Calculated properties

We ran harmonic transition-state theory on optB88-vdW//rev-vdW-DF2 on the surface reaction SiHCl$_3$_ad → SiCl$_3$_ad + H_ad on Si-precovered, Si-terminated C54-TiSi$_2$(111) (8.8 Si_ad nm⁻²) (1.36 nm² cell) (remark: the same calculation in rev-vdW-DF2 missed its lab check on clean surfaces' barriers) and found that its log10 of the forward rate coefficient in s⁻¹ at 200 °C is 2.6, its log10 of the forward rate coefficient in s⁻¹ at 300 °C is 4.2, its log10 of the forward rate coefficient in s⁻¹ at 400 °C is 5.4, its log10 of the reverse rate constant in s⁻¹ at 300 °C, per site at unit coverages is 0.0 and its log10 of the reaction probability per incident gas molecule at 300 °C is -7.8.

When the decomposition of surface-bound CH$_3$CHCHC to surface-bound CH$_2$CHCHC and hydrogen adatom on W(110) is calculated with harmonic transition-state theory on r²SCAN+rVV10//rev-vdW-DF2 (remark: the same calculation in rev-vdW-DF2 missed its lab check on barriers), the log10 of the forward rate coefficient in s⁻¹ at 200 °C is 9.0, the log10 of the forward rate coefficient in s⁻¹ at 300 °C is 9.7, the log10 of the forward rate coefficient in s⁻¹ at 400 °C is 10.2 and the log10 of the reverse rate constant in s⁻¹ at 300 °C, per site at unit coverages is 1.4.

We ran harmonic transition-state theory on optB88-vdW//rev-vdW-DF2 on the elementary step HCO* + * → CO* + H* on NiSi$_2$(111) with Si termination (remark: the same calculation in rev-vdW-DF2 missed its lab check on barriers) and found that its log10 of the forward rate coefficient in s⁻¹ at 200 °C is 6.5, its log10 of the forward rate coefficient in s⁻¹ at 300 °C is 8.0, its log10 of the forward rate coefficient in s⁻¹ at 400 °C is 9.0 and its log10 of the reverse rate constant in s⁻¹ at 300 °C, per site at unit coverages is 9.5.

When ligand loss from Al(N(CH$_3$)$_2$)2Br* to give Al(N(CH$_3$)$_2$)Br* and N(CH$_3$)$_2$* on aluminum/scandium-terminated Al$_3$Sc(111) is calculated with harmonic transition-state theory on RPBE//rev-vdW-DF2, the log10 of the forward rate coefficient in s⁻¹ at 200 °C is 6.1, the log10 of the forward rate coefficient in s⁻¹ at 300 °C is 7.4, the log10 of the forward rate coefficient in s⁻¹ at 400 °C is 8.3, the log10 of the reverse rate constant in s⁻¹ at 300 °C, per site at unit coverages is 5.5 and the log10 of the reaction probability per incident gas molecule at 300 °C is -7.9.

We ran harmonic transition-state theory on RPBE//rev-vdW-DF2 on the decomposition of surface-bound CH$_2$OH to surface-bound HCHO and hydrogen adatom on Mo(111) and found that its log10 of the forward rate coefficient in s⁻¹ at 200 °C is 9.5, its log10 of the forward rate coefficient in s⁻¹ at 300 °C is 10.1, its log10 of the forward rate coefficient in s⁻¹ at 400 °C is 10.6 and its log10 of the reverse rate constant in s⁻¹ at 300 °C, per site at unit coverages is 1.3.

When the conversion of Al(CH$_3$CH(CH$_2$)CH$_3$)2* and TiCl$_4$* to Al(CH$_3$CH(CH$_2$)CH$_3$)2Cl* and TiCl$_3$* on aluminum-terminated γ-TiAl(110) is calculated with harmonic transition-state theory on optB88-vdW//rev-vdW-DF2 (remark: the same calculation in rev-vdW-DF2 missed its lab check on barriers; the program warned about an electronic state; a lower minimum lies just before the saddle), the log₁₀(k$_1$/s⁻¹), forward step, per site with θ = 1 for each adsorbed reactant, T = 200 °C is 8.5, the log₁₀(k$_1$/s⁻¹), forward step, per site with θ = 1 for each adsorbed reactant, T = 300 °C is 9.3 and the log₁₀(k$_1$/s⁻¹), forward step, per site with θ = 1 for each adsorbed reactant, T = 400 °C is 9.8.

We ran harmonic transition-state theory on rev-vdW-DF2 on CHCHC(ads) → C$_2$H$_2$(ads) + C(ads) on θ-CuAl$_2$(001) with Al termination (remark: this method missed its lab check on barriers) and found that its log10 of the forward rate coefficient in s⁻¹ at 200 °C is 1.2, its log10 of the forward rate coefficient in s⁻¹ at 300 °C is 3.2, its log10 of the forward rate coefficient in s⁻¹ at 400 °C is 4.6 and its log10 of the reverse rate constant in s⁻¹ at 300 °C, per site at unit coverages is 7.3.

When the surface reaction CH$_3$CH(CH$_2$)NCH_ads → CH$_3$CH(CH)NCH_ads + H_ads on CoAl(110), Al/Co termination is calculated with harmonic transition-state theory on rev-vdW-DF2 (remark: this method missed its lab check on barriers), the log10 of the forward rate coefficient in s⁻¹ at 200 °C is 8.0, the log10 of the forward rate coefficient in s⁻¹ at 300 °C is 8.9, the log10 of the forward rate coefficient in s⁻¹ at 400 °C is 9.6 and the log10 of the reverse rate constant in s⁻¹ at 300 °C, per site at unit coverages is 8.3.